Simulation summary

HfO2(001) (monoclinic, hydroxylated, bridging OH at 7.6 nm⁻²), C atom (bonded to H and 2 O) of intact adsorbed HCOOH, adsorption density 0.95 nm⁻² | PBEsol ΔSCF on r2SCAN+rVV10 geometries (remark: its lab check passed, but had no case like this; at best metastable, as a reacted form is lower; less sure, as electrons probably drifted into a level that the hole pulls down) | EB(C 1s) (adsorbate-free surface E_vac = 0, calibrated to one experimental line): 294.31 eV
α-cristobalite SiO2(101) with 4.9 OCH3 per nm², C atom (in C2H5S; bonded to 2 H, C and S) of reacted EtSH (split into C3H8S (with CH3 from the slab, with no bond to the surface) and H (on O)), coverage 0.61 per nm² | HSE06 ΔSCF on r2SCAN+rVV10 geometries (remark: its lab check passed, but had no case like this; other products may be lower) | EB(C 1s) (adsorbate-free surface E_vac = 0, calibrated to one experimental line): 290.39 eV